formula	space group	case	functional	remark	result
Mn-Co-Pd-Ni compound MnCo<sub>2</sub>PdNi<sub>4</sub>	P-4m2, no. 115	-	SevenNet-l3i5 (machine-learned potential)	-	lowest optical phonon frequency at Γ (imaginary shown as negative) 116.4 1/cm
URuIn5	P4/mmm	-	MACE-MPA-0 (machine-learned potential)	not the ground state	lowest optical phonon frequency at Γ (imaginary shown as negative) 74.16 1/cm
In4B2N4AsP	Cm	-	PBEsol	-	lowest optical phonon frequency at Γ (imaginary shown as negative) 77.40 1/cm
manganese niobium oxide MnNbO<sub>3</sub>	R-3c, no. 167	-	PET-OMat-S (machine-learned potential)	-	lowest optical phonon frequency at Γ (imaginary shown as negative) -97.31 1/cm
O<sub>6</sub>Sb<sub>2</sub>Sn	P-31m, no. 162	-	MACE-MPA-0 (machine-learned potential)	-	lowest optical phonon frequency at Γ (imaginary shown as negative) 61.99 1/cm
OPb<sub>2</sub>Se	P4/nmm, no. 129	-	PBEsol	-	lowest optical phonon frequency at Γ (imaginary shown as negative) -77.84 1/cm
Zr-Co-Al compound ZrCo<sub>3</sub>Al<sub>2</sub>	P4/mmm, no. 123	-	MACE-MPA-0 (machine-learned potential)	-	lowest optical phonon frequency at Γ (imaginary shown as negative) 103.7 1/cm
C<sub>14</sub>H<sub>9</sub>I	Pnma, no. 62	under an applied pressure of 3 GPa	HSE06+D3(BJ)	-	lowest optical phonon frequency at Γ (imaginary shown as negative) 23.72 1/cm
Fe-Ga compound Fe<sub>7</sub>Ga<sub>3</sub>	C2/m, no. 12	-	PBEsol	-	lowest optical phonon frequency at Γ (imaginary shown as negative) 95.21 1/cm
ordered Mg<sub>0.25</sub>Hg<sub>0.25</sub>Zn<sub>0.5</sub>S<sub>0.75</sub>Se<sub>0.25</sub>	Cm, no. 8	-	PBEsol	-	lowest optical phonon frequency at Γ (imaginary shown as negative) 32.94 1/cm
BiCd<sub>2</sub>GeP<sub>3</sub>Si	P1, no. 1	-	PET-MAD-S 1.6+D3(BJ) (machine-learned potential)	-	lowest optical phonon frequency at Γ (imaginary shown as negative) 45.08 1/cm
chromium niobium carbide Cr<sub>2</sub>Nb<sub>2</sub>C<sub>3</sub>	C2/m, no. 12	-	MACE-MPA-0 (machine-learned potential)	-	lowest optical phonon frequency at Γ (imaginary shown as negative) 166.6 1/cm
indium gallium aluminum nitride InGa<sub>3</sub>Al<sub>2</sub>N<sub>6</sub>	C222, no. 21	-1% equibiaxial strain in (001)	r2SCAN	-	lowest optical phonon frequency at Γ (imaginary shown as negative) 151.7 1/cm; mean electronic dielectric constant ε<sub>∞</sub> 5.265; static refractive index n(0) averaged over directions 2.295
NiSb<sub>2</sub>Se<sub>6</sub>	C2/m, no. 12	-	rVV10	-	lowest optical phonon frequency at Γ (imaginary shown as negative) -157.4 1/cm
Ag8In3Sn	R3m	-	PET-MAD-S 1.6 (machine-learned potential)	-	lowest optical phonon frequency at Γ (imaginary shown as negative) -39.75 1/cm
copper indium bromide CuInBr<sub>4</sub>	I-4, no. 82	-	PBEsol	-	lowest optical phonon frequency at Γ (imaginary shown as negative) 37.69 1/cm
Ba2AuN	Cmcm	-	MACE-MPA-0 (machine-learned potential)	-	lowest optical phonon frequency at Γ (imaginary shown as negative) 23.76 1/cm
BaPdBi2	Cmcm	-	HISS	-	lowest optical phonon frequency at Γ (imaginary shown as negative) 21.38 1/cm
FGeH<sub>5</sub>Rb<sub>2</sub>	I4mm, no. 107	-	PET-MAD-S 1.6 (machine-learned potential)	-	lowest optical phonon frequency at Γ (imaginary shown as negative) 63.97 1/cm
B<sub>4</sub>CCl<sub>6</sub>O	R3m, no. 160	under an applied pressure of 0.5 GPa	HSE06+D3	-	lowest optical phonon frequency at Γ (imaginary shown as negative) 34.53 1/cm
W-Mn-Al compound WMn<sub>4</sub>Al	F-43m, no. 216	-	r2SCAN	doubtful	lowest optical phonon frequency at Γ (imaginary shown as negative) 161.0 1/cm
BeHg5Te6	P3m1	-	PBEsol	-	lowest optical phonon frequency at Γ (imaginary shown as negative) 16.00 1/cm
lanthanum indium telluride La<sub>2</sub>InTe	R-3m, no. 166	-	HSE06	-	lowest optical phonon frequency at Γ (imaginary shown as negative) 91.66 1/cm
hafnium tin selenide HfSnSe<sub>4</sub>	P-3m1, no. 164	+2% equibiaxial strain in (0001)	rev-vdW-DF2	-	lowest optical phonon frequency at Γ (imaginary shown as negative) 20.83 1/cm
ordered Zr<sub>0.5</sub>Hf<sub>0.5</sub>WC<sub>2</sub>	C2/m, no. 12	-	SevenNet-0 (machine-learned potential)	-	lowest optical phonon frequency at Γ (imaginary shown as negative) 54.49 1/cm
Hf2Ti2Ge3	C2/m	-	MACE-MPA-0 (machine-learned potential)	-	lowest optical phonon frequency at Γ (imaginary shown as negative) 64.87 1/cm
iridium silicide IrSi<sub>2</sub>	C2/m, no. 12	-	MACE-MPA-0 (machine-learned potential)	-	lowest optical phonon frequency at Γ (imaginary shown as negative) 79.65 1/cm
PdCdIn4	P4/mmm	-	PBEsol	-	lowest optical phonon frequency at Γ (imaginary shown as negative) 62.99 1/cm
ZnCuSi2O6	R3	-	MACE-MPA-0 (machine-learned potential)	-	lowest optical phonon frequency at Γ (imaginary shown as negative) 113.3 1/cm
Cr-Ni-Rh compound CrNi<sub>2</sub>Rh	P4/mmm, no. 123	-	PET-OMat-S (machine-learned potential)	-	lowest optical phonon frequency at Γ (imaginary shown as negative) 165.8 1/cm
ordered Cd<sub>0.6</sub>Zn<sub>0.4</sub>Se<sub>0.8</sub>Te<sub>0.2</sub>	R3m, no. 160	-	PET-OMAD-S+D3(BJ) (machine-learned potential)	-	lowest optical phonon frequency at Γ (imaginary shown as negative) 22.53 1/cm
cadmium aluminum oxide CdAl<sub>2</sub>O<sub>4</sub>	P-42m, no. 111	-	MACE-MPA-0 (machine-learned potential)	-	lowest optical phonon frequency at Γ (imaginary shown as negative) 114.0 1/cm